Calculated properties

| compound | space group | system | method | Li vacancy migration barrier along the lowest-energy path (machine-learning potential) [eV] |
|---|---|---|---|---|
| LiTlO2 | I41/amd | ion: Li, by: vacancy, directions: 1 | a learned potential (on structures that it relaxed and DFT didn't) | 0.35 |
| LiLuO2 | I41/amd | ion: Li, by: vacancy, directions: 1 | a learned potential (on structures that it relaxed and DFT didn't) | 0.61 |